Simulation summary

Task: estimate the r2SCAN+U result for CrO6Ta2 in #2.
Answer: mh* at 20° from [1−10] 1.3 m_e, mh* at 16° from [110] 3.0 m_e and hole effective mass perpendicular to the ab plane 30 m_e

Q: What does hybrid DFT (HSE06) give for At6Cs2Te in #225?
A: The theoretical energy band gap is 1.14 eV.

Q: What does hybrid DFT (HSE06) give for C10H10N2O8S2Zn in #2?
A: The theoretical energy band gap is 3.91 eV.

Task: estimate the DFT (r2SCAN) result for Cu6FePd5 in #71.
Answer: bare plasma frequency ωpl 4.91 eV, square root of the mean-square Fermi velocity 4.90 ×10⁵ m/s, product of resistivity and mean free path 12.2 ×10⁻¹⁶ Ω m², minimum plasma frequency 4.60 eV, ωp,max 5.15 eV and ρλ along the most favorable axis 10.6 ×10⁻¹⁶ Ω m²